At the GGA-PBE level, Ga6AlP2As5 (space group Cm) (uniaxial strain ∥ [100]: -0.5%) shows an elastic strain energy of 0.171 meV per atom and a uniaxial stress σ (positive in tension) of -0.417 GPa.
According to optB88-vdW, InGaSeTe (space group P-3m1) (+2% (0001) biaxial strain) has an elastic strain energy of 5.280 meV per atom and an average of the two in-plane principal stresses (tension taken as positive) of 1.303 GPa.
According to r2SCAN+rVV10, β-quartz silicon dioxide ((0001)-plane biaxial strain: -2.4%, cell clamped out of plane) has an elastic strain energy of 15.81 meV per atom and an average of the two in-plane principal stresses (tension taken as positive) of -7.471 GPa.
According to GGA-PBE, titanium orthosilicate (TiSiO4) (space group P-6m2) (uniaxial strain ∥ [11-20]: -0.5%) has an elastic strain energy of 0.147 meV per atom and a uniaxial stress σ (positive in tension) of -0.383 GPa.
At the EAM (force field) level, Ti3W2Al11 (space group P4mm) (-2.4% uniaxial strain along [110]) shows an elastic strain energy of 3.194 meV per atom and a uniaxial stress σ (positive in tension) of -2.645 GPa.
According to SevenNet-0 (machine-learned potential), Ti3Co3Ge2Si (space group P-6) (-1% (0001) biaxial strain) has an elastic strain energy of 1.381 meV per atom and an average of the two in-plane principal stresses (tension taken as positive) of -1.683 GPa.
According to GGA-PBE, TiSiC2 (space group P3m1) (uniaxial strain ∥ [1-100]: -2.4%) has an elastic strain energy of 6.038 meV per atom and a uniaxial stress σ (positive in tension) of -6.717 GPa.
At the PET-MAD-S 1.6+D3(BJ) (machine-learned potential) level, magnesium orthogermanate (Mg2GeO4) (space group P-3m1) (uniaxial strain ∥ [11-20]: +1.6%) shows an elastic strain energy of 1.268 meV per atom and a uniaxial stress σ (positive in tension) of 2.327 GPa.
According to MACE-MPA-0 (machine-learned potential), TiNbCo4 (space group F-43m) (+1.2% (111) biaxial strain) has an elastic strain energy of 3.287 meV per atom and an average of the two in-plane principal stresses (tension taken as positive) of 3.409 GPa.
At the PET-OMAD-S (machine-learned potential) level, 8H-zinc sulphide ((0001)-plane biaxial strain: -3%, cell clamped out of plane) shows an elastic strain energy of 21.09 meV per atom and an average of the two in-plane principal stresses (tension taken as positive) of -6.240 GPa.
At the GGA-PBE level, ordered Ga0.5Al0.5N (space group P3m1) (-2.4% (11-20) biaxial strain) shows an elastic strain energy of 15.30 meV per atom and an average of the two in-plane principal stresses (tension taken as positive) of -9.139 GPa.
According to MACE-MPA-0+D3(BJ) (machine-learned potential), CaZnO2 (space group P-4m2) (+0.75% (001) biaxial strain) has an elastic strain energy of 0.585 meV per atom and an average of the two in-plane principal stresses (tension taken as positive) of 1.159 GPa.
According to GGA-PBE, Pb5SSeTe3 (space group I4mm) (-1.6% uniaxial strain along [001]) has an elastic strain energy of 2.139 meV per atom and a uniaxial stress σ (positive in tension) of -1.478 GPa.
At the GGA-PBE level, La2YLuO6 (space group Pm) ((100)-plane biaxial strain: +1.6%, cell clamped out of plane) shows an elastic strain energy of 6.969 meV per atom and an average of the two in-plane principal stresses (tension taken as positive) of 4.417 GPa.
According to PET-MAD-S 1.6 (machine-learned potential), CoNi3Si4 (space group R3) (uniaxial strain ∥ [0001]: +2%) has an elastic strain energy of 1.493 meV per atom and a uniaxial stress σ (positive in tension) of 2.130 GPa.
According to PET-OMAD-S+D3(BJ) (machine-learned potential), InAl2GaPAs3 (space group Pm) ((001)-plane biaxial strain: +1.5%, cell clamped out of plane) has an elastic strain energy of 5.221 meV per atom and an average of the two in-plane principal stresses (tension taken as positive) of 2.373 GPa.